{"compound": "FeTiN2", "space_group": "R-3m", "method": "DFT-r2SCAN", "density [g/cm³]": 5.76, "energy above competing phases [meV/atom]": 61, "cohesive energy [eV/atom]": 5.73, "states at Fermi level [per eV per atom]": 0.28}
{"compound": "NiPd3Hg4", "space_group": "P4/mmm", "method": "DFT-r2SCAN", "density [g/cm³]": 14.46, "energy above competing phases [meV/atom]": 86, "cohesive energy [eV/atom]": 2.44, "states at Fermi level [per eV per atom]": 0.30}
{"compound": "Pb4PtIr3O14", "space_group": "C2/m", "method": "DFT-r2SCAN", "density [g/cm³]": 10.96, "energy above competing phases [meV/atom]": 30, "cohesive energy [eV/atom]": 4.58, "states at Fermi level [per eV per atom]": 0.40}
{"compound": "La17ScRuZn17Si18", "space_group": "Cm", "method": "DFT-r2SCAN", "density [g/cm³]": 5.67, "energy above competing phases [meV/atom]": 43, "cohesive energy [eV/atom]": 4.14, "states at Fermi level [per eV per atom]": 0.54}
{"compound": "CaMg26O27", "space_group": "Fm-3m", "method": "r2SCAN+rVV10", "density [g/cm³]": 3.61, "energy above competing phases [meV/atom]": 20, "cohesive energy [eV/atom]": 5.36}
{"compound": "Rb3Ti8O8N4", "space_group": "P-3m1", "method": "DFT-r2SCAN", "density [g/cm³]": 4.77, "energy above competing phases [meV/atom]": 39, "cohesive energy [eV/atom]": 6.03, "states at Fermi level [per eV per atom]": 0.31}
{"compound": "MgBe2Cl6", "space_group": "Fdd2", "method": "DFT-r2SCAN", "density [g/cm³]": 1.89, "energy above competing phases [meV/atom]": 36, "cohesive energy [eV/atom]": 3.69}
{"compound": "Y4O4NF", "space_group": "P-3m1", "method": "r2SCAN+rVV10", "density [g/cm³]": 5.37, "cohesive energy [eV/atom]": 6.96}
{"compound": "Mg13Al2O16", "space_group": "C2/m", "method": "DFT-r2SCAN", "density [g/cm³]": 3.61, "energy above competing phases [meV/atom]": 85, "cohesive energy [eV/atom]": 5.37}
{"compound": "RuIr2Ge7", "space_group": "I4/mmm", "method": "DFT-r2SCAN", "density [g/cm³]": 10.06, "energy above competing phases [meV/atom]": 15, "cohesive energy [eV/atom]": 5.00, "states at Fermi level [per eV per atom]": 0.28}
{"compound": "CsHf3B9", "space_group": "P6/mmm", "method": "DFT-r2SCAN", "density [g/cm³]": 7.84, "cohesive energy [eV/atom]": 6.35, "states at Fermi level [per eV per atom]": 0.165}
{"compound": "TiTaGe4", "space_group": "F222", "method": "DFT-r2SCAN", "density [g/cm³]": 8.96, "energy above competing phases [meV/atom]": 61, "states at Fermi level [per eV per atom]": 0.33}
{"compound": "Na5Au3Hf4O12", "space_group": "Cmcm", "method": "DFT-r2SCAN", "density [g/cm³]": 8.28, "energy above competing phases [meV/atom]": 41, "cohesive energy [eV/atom]": 5.62}
{"compound": "Ba3SnO5", "space_group": "P4/mmm", "method": "DFT-r2SCAN", "density [g/cm³]": 6.37, "energy above competing phases [meV/atom]": 10, "cohesive energy [eV/atom]": 5.25}
{"compound": "Hf4Nb2Pt6In4SnSb", "space_group": "C2", "method": "DFT-r2SCAN", "density [g/cm³]": 13.50, "energy above competing phases [meV/atom]": 178, "cohesive energy [eV/atom]": 5.57, "states at Fermi level [per eV per atom]": 0.54}
{"compound": "Fe3Pd13", "space_group": "Amm2", "method": "DFT-r2SCAN", "density [g/cm³]": 11.06, "energy above competing phases [meV/atom]": 17, "cohesive energy [eV/atom]": 4.33, "states at Fermi level [per eV per atom]": 0.61}
{"compound": "SbAsOSeS", "space_group": "P2_1", "method": "r2SCAN+D4", "density [g/cm³]": 4.41}
{"compound": "Mo3Si5B", "space_group": "Cmcm", "method": "DFT-r2SCAN", "density [g/cm³]": 6.46, "cohesive energy [eV/atom]": 5.57, "states at Fermi level [per eV per atom]": 0.18}
{"compound": "CaAlC", "space_group": "R-3m", "method": "r2SCAN+rVV10", "density [g/cm³]": 2.62, "energy above competing phases [meV/atom]": 94, "cohesive energy [eV/atom]": 4.80, "states at Fermi level [per eV per atom]": 0.25}
{"compound": "WRe2Pt2C2", "space_group": "P6_3/mmc", "method": "DFT-r2SCAN", "density [g/cm³]": 18.67, "cohesive energy [eV/atom]": 7.16, "states at Fermi level [per eV per atom]": 0.542}
{"compound": "Ir11AgSn10Te2", "space_group": "P-3m1", "method": "DFT-r2SCAN", "density [g/cm³]": 12.67, "energy above competing phases [meV/atom]": 59, "cohesive energy [eV/atom]": 5.14, "states at Fermi level [per eV per atom]": 0.41}
{"compound": "ZnBeS2", "space_group": "P41212", "method": "r2SCAN+rVV10", "density [g/cm³]": 3.30, "energy above competing phases [meV/atom]": 72, "cohesive energy [eV/atom]": 3.96}
{"compound": "CsNaLu2Te4", "space_group": "R-3m", "method": "r2SCAN+rVV10", "density [g/cm³]": 6.27, "energy above competing phases [meV/atom]": 3, "cohesive energy [eV/atom]": 4.17}
{"compound": "Y16Ni15ThO56", "space_group": "R-3m", "method": "r2SCAN+U", "density [g/cm³]": 5.88, "energy above competing phases [meV/atom]": 95}
{"compound": "CdCl2", "space_group": "P-3m1", "expt.": "CdCl2 (CdCl2 type, R-3m): cohesive energy = 178.2 kcal/mol; CdCl2 (hexagonal, R-3m): density = 4.047 g/cm³ (298 K)", "method": "r2SCAN+rVV10", "density [g/cm³]": 4.11, "cohesive energy [eV/atom]": 2.75}
{"compound": "YRhAsO", "space_group": "P4/nmm", "method": "DFT-PBEsol", "density [g/cm³]": 7.42, "states at Fermi level [per eV per atom]": 0.45}
{"compound": "CaY6TcSi8O28", "space_group": "P1", "method": "DFT-r2SCAN", "density [g/cm³]": 4.01, "energy above competing phases [meV/atom]": 37}
{"compound": "Er5TlGa2", "space_group": "I4/mcm", "method": "DFT-r2SCAN", "density [g/cm³]": 9.57, "energy above competing phases [meV/atom]": -19, "states at Fermi level [per eV per atom]": 0.64}
{"compound": "Pt2Cd5", "space_group": "Ibam", "method": "DFT-r2SCAN", "density [g/cm³]": 11.69, "energy above competing phases [meV/atom]": 32, "cohesive energy [eV/atom]": 2.68, "states at Fermi level [per eV per atom]": 0.36}
{"compound": "K2BeTiO4", "space_group": "I-4", "method": "r2SCAN+rVV10", "density [g/cm³]": 2.98, "cohesive energy [eV/atom]": 5.48}
{"compound": "Ba2Zr2Al7Pb", "space_group": "P-3m1", "method": "DFT-r2SCAN", "density [g/cm³]": 4.38, "cohesive energy [eV/atom]": 4.01, "states at Fermi level [per eV per atom]": 0.406}
{"compound": "CuBe3AlO5", "space_group": "P6_3mc", "method": "DFT-r2SCAN", "density [g/cm³]": 4.10, "energy above competing phases [meV/atom]": 5, "cohesive energy [eV/atom]": 6.01}